Computed values

| crystal | system | functional | remark | result |
|---|---|---|---|---|
| bixbyite In2O3 | Ga–Si defect pair (Ga_In–Si_In), charge state +1, at the In site coordinated by 6 O at 2.13–2.23 Å | r²SCAN | such values missed their lab check, which had only other elements | initial-state In 3d binding-energy shift from the perfect crystal (one atom 2.9 Å from the defect's centre) 0.52 eV; initial-state In 3d binding-energy shift from the perfect crystal (one atom 3.9 Å from the defect's centre) 0.27 eV; initial-state In 3d binding-energy shift from the perfect crystal (mean over 2 atoms 4.2 Å from the defect's centre) 0.66 eV; initial-state In 3d binding-energy shift from the perfect crystal (one atom 4.5 Å from the defect's centre) 0.15 eV; initial-state In 3d binding-energy shift from the perfect crystal (one atom 5.2 Å from the defect's centre) 0.11 eV |
| InP | N–O defect pair (N_P–O_P), charge state +1 | r²SCAN | such values missed their lab check, which had only other elements; one k-point can split like atoms by about 0.3 eV | initial-state In 3d binding-energy shift from the perfect crystal (one atom 4.3 Å from the defect's centre) 0.48 eV; initial-state P 2p binding-energy shift from the perfect crystal (mean over 2 atoms 5.4 Å from the defect's centre, the lower in value of 2 sorts there) 0.18 eV; initial-state P 2p binding-energy shift from the perfect crystal (one atom 5.4 Å from the defect's centre, the higher in value of 2 sorts there) 0.24 eV; initial-state P 2p binding-energy shift from the perfect crystal (one atom 5.5 Å from the defect's centre) 0.17 eV; initial-state P 2p binding-energy shift from the perfect crystal (one atom 6.1 Å from the defect's centre) 0.17 eV |